DFT results

## selenium (space group No. 12)
PBE+D3(BJ) results
remark: doubtful: the k-mesh, or the interpolation on it, may be too coarse
mean density of states in a window of roughly ±0.2 eV centred on E_F: 0.159 states/eV per atom
avg. Fermi velocity v_F: 5.759 10⁵ m/s

## Zr2HfSnTe8, sheet, +1.6% biaxial strain in its plane
DFT-LDA results
mean density of states in a window of roughly ±0.2 eV centred on E_F: 0.345 states/eV per atom